At the GGA-PBEsol level, AuSnBi in Cm, monoclinic shows a mean distance from the Au site to its 6 nearest neighbours of 2.944 Å.

According to PET-OMat-S (machine-learned potential), Pt3SSe3Te2 in Cm (+2% biaxial strain in the (001) plane) has a volume of 23.2 Å³/atom.

According to DFT-LDA, Co2NiAg3 in P3m1, trigonal has a density of states within about 0.2 eV of the Fermi level of 1.069 states/eV per atom, a spin polarisation near the Fermi level of -69.48 % and a largest spin moment on one atom of 1.712 μB.

According to r²SCAN, Ni2AgAl4 in I4mm, tetragonal has a volume of 13.7 Å³/atom.

According to HSE, In3GaAl6As6Sb4 in C2, monoclinic (uniaxial [100] strain of +2%, laterally clamped) has a theoretical band gap of 1.25 eV.

According to HSE03, Mn6CAs2 in P-31m, trigonal (under 10 GPa pressure) has a density of states within about 0.2 eV of the Fermi level of 0.355 states/eV per atom, a spin polarisation near the Fermi level of -0.44 % and a largest spin moment on one atom of 2.971 μB.

According to r²SCAN, TaRuCu3Pt in Cm, monoclinic (Cm ordering, 33% unlike pairs) has a density of 13.63 g/cm³, a mean distance to the nearest neighbour of 2.467 Å, a lattice constant a of 8.326 Å, a lattice constant b of 5.083 Å, a lattice constant c of 8.246 Å and a β of the conventional cell of 111.2 °.

According to GGA-PBEsol, MgSiO3 post-perovskite in Cmcm, orthorhombic has a bulk modulus of 213 GPa. As measured, it has a bulk modulus of 205.4 GPa (post-perovskite, zero-pressure value from equation-of-state fit to high-pressure data, laser-heated diamond anvil cell).

At the r²SCAN level, D022 ZrAl3 in I4/mmm, tetragonal shows an elastic Debye temperature of 595.4 K.

At the MACE-MPA-0 (machine-learned potential) level, Mg2GeO4 in I-42d, tetragonal shows an elastic constant C44 of 60.82 GPa and a Poisson's ratio (Hill average) of 0.319.

According to HISS, Ga6AlPSb6 in Imm2 has a theoretical smallest direct gap of 1.283 eV.

At the r²SCAN level, AlPd2Cu in P4/mmm shows a formation energy of -0.63 eV/atom.

According to PET-OMat-S (machine-learned potential), CaCu3InS4 in Ama2, orthorhombic has a volume of 19.9 Å³/atom.

According to HSE, Sr2RuAlO6 in Fm-3m, cubic (remark: not the ground state) has a magnetic moment of 0.30 μB/atom.

At the GGA-PBEsol level, In6N3P2As in Pmm2, orthorhombic shows a density of states within about 0.4 eV of the Fermi level of 0.200 states/eV per atom.

According to BEEF-vdW, Pu4LaCo3 in I4/mcm, tetragonal (remark: doubtful) has a volume of 22.2 Å³/atom.

According to optB88-vdW, NiSbSe4 in C2/m, monoclinic (under 2 GPa pressure) has a density of states within about 0.2 eV of the Fermi level of 0.611 states/eV per atom.

According to HSE, Ta3Ni in Pm-3n, cubic has a bulk modulus of 215 GPa.

According to GGA-PBEsol, YAP (YAlO3) (+3% biaxial strain parallel to (100)) has an electron effective mass of 1.60 m_e.

According to DFT-LDA, Ba3CaCo2O8 in P-3m1, trigonal (remark: not the ground state) has a magnetic moment of 0.70 μB/atom.

At the HSE06+D3 level, C6H2F4O2 in P21/c, monoclinic shows a theoretical band gap of 4.32 eV.

At the rev-vdW-DF2 level, HgS in P3121, trigonal shows a density of states within about 0.2 eV of the Fermi level of 0.363 states/eV per atom and an energy relative to the P3221 structure of 116.1 meV/atom.

At the GGA-PBEsol level, Zr6CrAs2 in P-62m, hexagonal shows a formation energy of -0.64 eV/atom.

According to HSE03, TiGa3 in Pm-3m, cubic (at the lattice parameters of TiAl3) has a theoretical band gap of 0.00 eV. When unstrained TiGa3 (tetragonal, I4/mmm) is measured, the band gap is 0 eV (a metal, no gap).